First-principles data

r²SCAN on r²SCAN+rVV10 geometries predicts that the reaction Si-N + H2O → Si-OH + H-N of one molecule with one Si-N bond in hydrogenated a-SiCN containing 39 atom % H (Si36N22C28H54 supercell) (at one 1.72 Å bond picked as typical, with the attacked Si bonded to 3 N and 1 C, and the leaving N to 1 H and 2 Si at angles of 118° and 128° to the bond) (remark: not checked against measurements; the glass is a bond-switching model) has an energy of the molecule beside the bond before it reacts (relative to the free gas and the empty glass) of -0.13 eV.

rev-vdW-DF2 on r²SCAN+rVV10 geometries predicts that the reaction Si-C + HF → Si-F + H-C of one molecule with one Si-C bond in hybrid organosilica glass (SiCOH) with CH2 substituted for one in four bridging oxygens (simulation cell Si32C16O48H32) (at one 1.87 Å bond picked for a low product, with the attacked Si bonded to 2 O and 2 C, and the leaving C to 2 H and 2 Si at angles of 107°, 111° and 116° to the bond) (remark: not checked against measurements; the glass is a bond-switching model) has an energy of the molecule beside the bond before it reacts (relative to the free gas and the empty glass) of -0.47 eV.

PBE0-D3(BJ) on r²SCAN+rVV10 geometries predicts that the reaction Ta-O + HF → Ta-F + H-O of one molecule with one Ta-O bond in glassy Ta2O5 (at one 1.84 Å bond picked as typical, with the attacked Ta bonded to 6 O, and the leaving O to 2 Ta at an angle of 145° to the bond) (remark: not checked against measurements; a learned potential made the glass; the search is unsure in glasses with a metal) has an energy of the molecule beside the bond before it reacts (relative to the free gas and the empty glass) of 0.04 eV.

r²SCAN+rVV10 predicts that the reaction Si-O + HBr → Si-Br + H-O of one molecule with one Si-O bond in amorphous organosilicate dielectric (SiCOH) containing one -CH3 group per silicon atom (simulated as Si22C22O33H66) (at one 1.63 Å bond picked as typical, with the attacked Si bonded to 3 O and 1 C, and the leaving O to 2 Si at an angle of 133° to the bond) (remark: not checked against measurements; the glass is a bond-switching model) has an energy of the molecule beside the bond before it reacts (relative to the free gas and the empty glass) of 0.03 eV.

PBE0-D3(BJ) on r²SCAN+rVV10 geometries gives the reaction Si-O + H2O → Si-OH + H-O of one molecule with one Si-O bond in borosilicate glass with four B to 15 Si (modelled as Si30B8O72) (at one 1.63 Å bond picked for a low transition state and for a low product, with the attacked Si bonded to 4 O, and the leaving O to 1 B and 1 Si at an angle of 137° to the bond) (remark: not checked against measurements; the glass is a bond-switching model) an energy of the molecule beside the bond before it reacts (relative to the free gas and the empty glass) of -0.09 eV.

r²SCAN on r²SCAN+rVV10 geometries predicts that the reaction Si-O + H2 → Si-H + H-O of one molecule with one Si-O bond in FSG (SiOF) with 7 at.% F (modeled as Si36F8O68) (at one 1.62 Å bond picked for a low transition state, with the attacked Si bonded to 1 F and 3 O, and the leaving O to 2 Si at an angle of 135° to the bond) (remark: not checked against measurements; the glass is a bond-switching model) has an energy of the molecule beside the bond before it reacts (relative to the free gas and the empty glass) of -0.03 eV.

PBE0-D3(BJ) on r²SCAN+rVV10 geometries predicts that the reaction P-O + H2O → P-OH + H-O of one molecule with one P-O bond in amorphous Si28B6P4O75 (BPSG, 3 B : 2 P : 14 Si) (at one 1.56 Å bond picked as typical, with the attacked P bonded to 4 O, and the leaving O to 1 P and 1 Si at an angle of 147° to the bond) (remark: not checked against measurements; the glass is a bond-switching model; other bonds change too) has an energy of the molecule beside the bond before it reacts (relative to the free gas and the empty glass) of -0.65 eV.

PBE0-D3(BJ) on r²SCAN+rVV10 geometries gives the reaction Si-CH3 + H2S → Si-SH + CH4 of one molecule with one Si-CH3 bond in organosilicate glass (SiCOH) with two methyl groups to three Si (modelled as Si27C18O45H54) (at one 1.84 Å bond picked for a low transition state, with the attacked Si bonded to 3 O and 1 C, and the leaving C to 3 H and 1 Si at angles of 109°, 112° and 112° to the bond) (remark: not checked against measurements; the glass is a bond-switching model) an energy of the molecule beside the bond before it reacts (relative to the free gas and the empty glass) of -0.27 eV.

r²SCAN+rVV10 gives the reaction Si-O + HBr → Si-Br + H-O of one molecule with one Si-O bond in phosphosilicate glass with one P to eight Si (modelled as Si32P4O74) (at one 1.63 Å bond picked for a low transition state, with the attacked Si bonded to 4 O, and the leaving O to 2 Si at an angle of 126° to the bond) (remark: not checked against measurements; the glass is a bond-switching model) an energy of the molecule beside the bond before it reacts (relative to the free gas and the empty glass) of -0.38 eV.

PBE0-D3(BJ) on r²SCAN+rVV10 geometries predicts that the reaction B-C + H2O → B-OH + H-C of one molecule with one B-C bond in amorphous SiBCN with 8 at.% H (Si28B24N54C8H10 model) (at one 1.55 Å bond picked as typical, with the attacked B bonded to 2 N and 1 C, and the leaving C to 2 B and 2 Si at angles of 99°, 111° and 118° to the bond) (remark: not checked against measurements; the glass is a bond-switching model; this glass's gap and easiest reactions may be those of defects) has an energy of the molecule beside the bond before it reacts (relative to the free gas and the empty glass) of -0.58 eV.

PBE0-D3(BJ) on r²SCAN+rVV10 geometries predicts that the reaction Si-H + H2 → Si-H + H2 of one molecule with one Si-H bond in hydrogenated silicon nitride glass (SiN:H, H atomic fraction 20%) represented by Si44N62H26 (at one 1.48 Å bond picked for a low transition state, with the attacked Si bonded to 1 H and 3 N, and the leaving H to 1 Si) (remark: not checked against measurements; the glass is a bond-switching model) has an energy of the molecule beside the bond before it reacts (relative to the free gas and the empty glass) of -0.19 eV.

r²SCAN+rVV10 predicts that the reaction Hf-N + H2O → Hf-OH + H-N of one molecule with one Hf-N bond in glassy Hf2Si2O5N2 (at one 2.12 Å bond picked as typical, with the attacked Hf bonded to 3 O and 2 N, and the leaving N to 1 Si and 2 Hf at angles of 99° and 135° to the bond) (remark: not checked against measurements; a learned potential made the glass; the search is unsure in glasses with a metal) has an energy of the molecule beside the bond before it reacts (relative to the free gas and the empty glass) of 0.20 eV.

rev-vdW-DF2 on r²SCAN+rVV10 geometries gives the reaction Si-N + NH3 → Si-NH2 + H-N of one molecule with one Si-N bond in glassy Si4O5N2 (at one 1.76 Å bond picked as typical, with the attacked Si bonded to 3 O and 1 N, and the leaving N to 3 Si at angles of 111° and 119° to the bond) (remark: not checked against measurements; a learned potential made the glass) an energy of the molecule beside the bond before it reacts (relative to the free gas and the empty glass) of 0.06 eV.

PBE0-D3(BJ) on r²SCAN+rVV10 geometries gives the reaction Si-O + H2O → Si-OH + H-O of one molecule with one Si-O bond in glassy SiO2 (at one 1.65 Å bond picked for a low product, with the attacked Si bonded to 4 O, and the leaving O to 2 Si at an angle of 157° to the bond) (remark: not checked against measurements; a learned potential made the glass) an energy of the molecule beside the bond before it reacts (relative to the free gas and the empty glass) of 0.00 eV.

rev-vdW-DF2 on r²SCAN+rVV10 geometries gives the reaction Si-N + HF → Si-F + H-N of one molecule with one Si-N bond in hydrogenated a-SiCN containing 21 atom % H (Si46N32C26H28 supercell) (at one 1.79 Å bond picked as typical, with the attacked Si bonded to 3 N and 1 C, and the leaving N to 3 Si at angles of 116° and 120° to the bond) (remark: not checked against measurements; the glass is a bond-switching model; this glass's gap and easiest reactions may be those of defects) an energy of the molecule beside the bond before it reacts (relative to the free gas and the empty glass) of -0.68 eV.

r²SCAN on r²SCAN+rVV10 geometries gives the reaction Si-H + HF → Si-F + H2 of one molecule with one Si-H bond in a-Si:H with C_H = 10 at.% (simulation cell: H12Si108) (at one 1.49 Å bond picked as typical, with the attacked Si bonded to 2 H and 2 Si, and the leaving H to 1 Si) (remark: not checked against measurements; a learned potential made the glass; some cells of the glass have a lower form) an energy of the molecule beside the bond before it reacts (relative to the free gas and the empty glass) of 0.42 eV.

r²SCAN on r²SCAN+rVV10 geometries gives the reaction Si-C + HF → Si-F + H-C of one molecule with one Si-C bond in amorphous SiOC (9 at.% C, no H, modeled as Si42C10O64) (at one 1.98 Å bond picked for a low product, with the attacked Si bonded to 3 O and 1 C, and the leaving C to 4 Si at angles of 108°, 108° and 120° to the bond) (remark: not checked against measurements; the glass is a bond-switching model) an energy of the molecule beside the bond before it reacts (relative to the free gas and the empty glass) of -0.48 eV.

r²SCAN on r²SCAN+rVV10 geometries predicts that the reaction Mg-O + H2O → Mg-OH + H-O of one molecule with one Mg-O bond in glassy CaMgSi2O6 (at one 1.97 Å bond picked as typical, with the attacked Mg bonded to 6 O, and the leaving O to 1 Si, 1 Mg and 1 Ca at angles of 101° and 129° to the bond) (remark: not checked against measurements; a learned potential made the glass; other bonds change too; the search is unsure in glasses with a metal) has an energy of the molecule beside the bond before it reacts (relative to the free gas and the empty glass) of -0.85 eV.

r²SCAN on r²SCAN+rVV10 geometries gives the reaction Ti-O + H2O → Ti-OH + H-O of one molecule with one Ti-O bond in glassy SrTiO3 (at one 1.8 Å bond picked for a low transition state, with the attacked Ti bonded to 5 O, and the leaving O to 1 Ti and 3 Sr at angles of 100°, 100° and 106° to the bond) (remark: not checked against measurements; a learned potential made the glass; other bonds change too; the search is unsure in glasses with a metal) an energy of the molecule beside the bond before it reacts (relative to the free gas and the empty glass) of -0.69 eV.

r²SCAN on r²SCAN+rVV10 geometries gives the reaction Si-C + NH3 → Si-NH2 + H-C of one molecule with one Si-C bond in amorphous SiOCN with 11 at.% H (Si40O40N18C10H14 model) (at one 1.89 Å bond picked for a low transition state, with the attacked Si bonded to 2 O, 1 N and 1 C, and the leaving C to 2 H and 2 Si at angles of 101°, 111° and 118° to the bond) (remark: not checked against measurements; the glass is a bond-switching model) an energy of the molecule beside the bond before it reacts (relative to the free gas and the empty glass) of 0.07 eV.

r²SCAN on r²SCAN+rVV10 geometries predicts that the reaction Si-N + NH3 → Si-NH2 + H-N of one molecule with one Si-N bond in glassy Si2N2O (at one 1.76 Å bond picked for a low transition state, with the attacked Si bonded to 2 O and 2 N, and the leaving N to 3 Si at angles of 116° and 130° to the bond) (remark: not checked against measurements; a learned potential made the glass) has an energy of the molecule beside the bond before it reacts (relative to the free gas and the empty glass) of 0.15 eV.

rev-vdW-DF2 on r²SCAN+rVV10 geometries predicts that the reaction Si-O + H2O → Si-OH + H-O of one molecule with one Si-O bond in glassy Y2Si2O7 (at one 1.7 Å bond picked for a low product, with the attacked Si bonded to 4 O, and the leaving O to 2 Si and 1 Y at angles of 128° and 139° to the bond) (remark: not checked against measurements; a learned potential made the glass; other bonds change too; the search is unsure in glasses with a metal) has an energy of the molecule beside the bond before it reacts (relative to the free gas and the empty glass) of -0.09 eV.

rev-vdW-DF2 on r²SCAN+rVV10 geometries predicts that the reaction Ga-O + H2 → Ga-H + H-O of one molecule with one Ga-O bond in amorphous InGaZnO4 (at one 1.89 Å bond picked for a low transition state, with the attacked Ga bonded to 5 O, and the leaving O to 2 Ga and 1 Zn at angles of 96° and 149° to the bond) (remark: not checked against measurements; a learned potential made the glass; other bonds change too; the search is unsure in glasses with a metal) has an energy of the molecule beside the bond before it reacts (relative to the free gas and the empty glass) of 1.01 eV.

PBE0-D3(BJ) on r²SCAN+rVV10 geometries predicts that the reaction Al-O + H2O → Al-OH + H-O of one molecule with one Al-O bond in amorphous Al2SiO5 (at one 1.87 Å bond picked as typical, with the attacked Al bonded to 5 O, and the leaving O to 4 Al at angles of 84°, 123° and 138° to the bond) (remark: not checked against measurements; a learned potential made the glass; other bonds change too; the search is unsure in glasses with a metal) has an energy of the molecule beside the bond before it reacts (relative to the free gas and the empty glass) of -0.42 eV.